## B2NP (space group R3m), under biaxial strain of +3% in the (0001) plane, other dimensions fixed
DFT-PBE results
avg. NN distance rNN: 1.720 Å
shortest P–neighbor distance in the first coordination shell: 1.891 Å
largest P–ligand distance in the first coordination shell: 1.968 Å

## Sn2Ag3Ni3 (space group Pm), [100] axis strained by +1.6%, remaining dimensions unchanged
DFT-PBEsol results
avg. NN distance rNN: 2.593 Å
shortest Ni–neighbor distance in the first coordination shell: 2.507 Å
largest Ni–ligand distance in the first coordination shell: 3.045 Å

## HgSO4 (space group Pmn21), constrained to the CdSO4 lattice
DFT-PBE results
avg. NN distance rNN: 1.617 Å
mean bond length between the Hg site and its 6 nearest neighbours: 2.464 Å

## AlGa3O6 (space group Cm), [100] axis strained by +3.6%, remaining dimensions unchanged
DFT-PBEsol results
avg. NN distance rNN: 1.874 Å
shortest Ga–neighbor distance in the first coordination shell: 1.848 Å
largest Ga–ligand distance in the first coordination shell: 2.081 Å